DFT results

PrGaO3 in R-3c, ion: H, by: interstitial, directions: 3
functional: HSE06 (on a learned potential's structures, which DFT didn't relax again where its forces were small, with any size correction from that potential's own relaxations, and in HSE06's lattice)
remark: here with no correction for the supercell's size
Em (H_i, 3D, HSE06): 0.45 eV

Li2VO3 in C2/m, ion: H, by: interstitial, directions: 3
functional: a search for hops corrected in HSE06 (with a learned potential, which alone relaxed some or all structures)
Em (H_i, 3D, HSE06): 1.11 eV

Ga4SnO8 in C2/m
functional: HSE06 (on a learned potential's structures, which DFT didn't relax again where its forces were small, with any size correction from that potential's own relaxations, and in HSE06's lattice)
Em (H_i, 3D, HSE06): 1.77 eV

orthorhombic NaTaO3 in Pnma, ion: H, by: interstitial, directions: 3
functional: HSE06 (on a learned potential's structures, which DFT didn't relax again where its forces were small, with any size correction from that potential's own relaxations, and in HSE06's lattice)
Em (H_i, 3D, HSE06): 0.70 eV

MoSiO5 in P4/n, ion: H, by: interstitial, directions: 3
functional: a search for hops corrected in HSE06 (with a learned potential, which alone relaxed some or all structures)
Em (H_i, 3D, HSE06): 0.56 eV

NbIO6 in R-3, ion: H, by: interstitial, directions: 3
functional: HSE06 (on a learned potential's structures, which DFT didn't relax again where its forces were small, with any size correction from that potential's own relaxations, and in HSE06's lattice)
remark: here with no correction for the supercell's size
Em (H_i, 3D, HSE06): 1.61 eV

Dy2Mo3O12 in P-42_1m
functional: a search for hops corrected in HSE06 (with a learned potential, which alone relaxed some or all structures)
remark: here with no correction for the supercell's size
Em (H_i, 3D, HSE06): 1.97 eV

cubic perovskite SrMnO3, ion: H, by: interstitial, directions: 3
functional: a search for hops corrected in HSE06 (with a learned potential, which alone relaxed some or all structures)
Em (H_i, 3D, HSE06): 0.26 eV